First-principles data

Within r²SCAN, crystalline TaTiN2 on amorphous HfSiO4 with 2 O/nm² between them (remark: a learned potential made the glass) is found to have a work function of the parted electrode of 4.455 eV and a unrelaxed work of separation of 1.994 J/m². Within r²SCAN, a Sn3Ti/a-ZrO2 gate stack (remark: a learned potential made the glass) is found to have a work function of the parted electrode of 4.029 eV and a unrelaxed work of separation of 0.867 J/m². an Os3Ru/a-HfO2 gate stack was studied in r²SCAN (remark: a learned potential made the glass), where its work function of the parted electrode equals 4.747 eV and its unrelaxed work of separation equals 2.103 J/m². a HfY/a-Al2O3 gate stack was studied in r²SCAN (remark: a learned potential made the glass), where its work function of the parted electrode equals 2.894 eV and its unrelaxed work of separation equals 3.642 J/m².